Task: estimate the r2SCAN result for Ga8La2Pd (P4/mmm, tetragonal).
Answer: energy width ΔE of the hyperbolic window 0.00 eV and interband ε2 averaged over 800–2500 nm 50

Task: estimate the r2SCAN result for Ba3InZn2 (P4/mmm, tetragonal).
Answer: energy width ΔE of the hyperbolic window 0.00 eV and interband ε2 averaged over 800–2500 nm 27

Q: What does r2SCAN give for Au8BiGe2 (C2/m, monoclinic)?
A: The energy width ΔE of the hyperbolic window is 0.00 eV and the interband ε2 averaged over 800–2500 nm is 64.

Task: estimate the r2SCAN result for Cu5NbNi6 (P2/m, monoclinic).
Answer: energy width ΔE of the hyperbolic window 0.00 eV and interband ε2 averaged over 800–2500 nm 60

Task: estimate the r2SCAN result for Sc4Au5Al (P4/mmm).
Answer: energy width ΔE of the hyperbolic window 0.00 eV and interband ε2 averaged over 800–2500 nm 32

Q: What does r2SCAN give for Sr2Pt5Ge4 (Fmmm)?
A: The energy width ΔE of the hyperbolic window is 0.00 eV and the interband ε2 averaged over 800–2500 nm is 31.

Task: estimate the r2SCAN result for AgNiPd2Sc4 (R-3m, rhombohedral).
Answer: energy width ΔE of the hyperbolic window 0.00 eV and interband ε2 averaged over 800–2500 nm 13

Task: estimate the r2SCAN result for Ca2Mg3Ga (R-3m).
Answer: energy width ΔE of the hyperbolic window 0.00 eV and interband ε2 averaged over 800–2500 nm 37

Q: What does r2SCAN give for Au4La3Zn2 (Amm2, orthorhombic)?
A: The energy width ΔE of the hyperbolic window is 0.00 eV and the interband ε2 averaged over 800–2500 nm is 37.

Task: estimate the r2SCAN result for SrCuAu4Al2 (R-3m).
Answer: energy width ΔE of the hyperbolic window 0.37 eV and interband ε2 averaged over 800–2500 nm 34

Task: estimate the r2SCAN result for Co9GaV2 (P4/mmm, tetragonal).
Answer: energy width ΔE of the hyperbolic window 0.00 eV and interband ε2 averaged over 800–2500 nm 57

Task: estimate the r2SCAN result for As4NiPd3Sr2 (P-4m2, tetragonal).
Answer: energy width ΔE of the hyperbolic window 0.00 eV and interband ε2 averaged over 800–2500 nm 34

Task: estimate the r2SCAN result for CeCoSb2 (P4/nmm, tetragonal).
Answer: energy width ΔE of the hyperbolic window 0.00 eV and interband ε2 averaged over 800–2500 nm 33

Q: What does r2SCAN give for Ca2Pd3PtGe4 (P-4m2)?
A: The energy width ΔE of the hyperbolic window is 0.00 eV and the interband ε2 averaged over 800–2500 nm is 40.

Q: What does r2SCAN give for InSr3Zn2 (P4/mmm, tetragonal)?
A: The energy width ΔE of the hyperbolic window is 0.00 eV and the interband ε2 averaged over 800–2500 nm is 25.

Task: estimate the r2SCAN result for CuPt5Zn6 (Cmmm, orthorhombic).
Answer: energy width ΔE of the hyperbolic window 0.00 eV and interband ε2 averaged over 800–2500 nm 22

Task: estimate the r2SCAN result for CuRh6Zn5 (Immm, orthorhombic).
Answer: energy width ΔE of the hyperbolic window 0.00 eV and interband ε2 averaged over 800–2500 nm 27

Q: What does r2SCAN give for Ta3Zn (P4/mmm, tetragonal)?
A: The energy width ΔE of the hyperbolic window is 0.00 eV and the interband ε2 averaged over 800–2500 nm is 32.

Q: What does r2SCAN give for BaPRh (Cmce, orthorhombic)?
A: The energy width ΔE of the hyperbolic window is 0.00 eV and the interband ε2 averaged over 800–2500 nm is 16.

Q: What does r2SCAN give for Pt4ScZn3 (I4/mmm, tetragonal)?
A: The energy width ΔE of the hyperbolic window is 0.00 eV and the interband ε2 averaged over 800–2500 nm is 37.

Q: What does r2SCAN give for Ni2Cu8Zn (C2/m)?
A: The energy width ΔE of the hyperbolic window is 0.00 eV and the interband ε2 averaged over 800–2500 nm is 17.

Task: estimate the r2SCAN+rVV10 result for CuPdSb2Sr2 (P-6m2, hexagonal).
Answer: energy width ΔE of the hyperbolic window 0.45 eV and interband ε2 averaged over 800–2500 nm 7.4

Q: What does r2SCAN give for Al5Ni2Ti4 (P2/m, monoclinic)?
A: The energy width ΔE of the hyperbolic window is 0.00 eV and the interband ε2 averaged over 800–2500 nm is 44.

Task: estimate the r2SCAN result for Sc6MgNi2 (Immm).
Answer: energy width ΔE of the hyperbolic window 0.00 eV and interband ε2 averaged over 800–2500 nm 40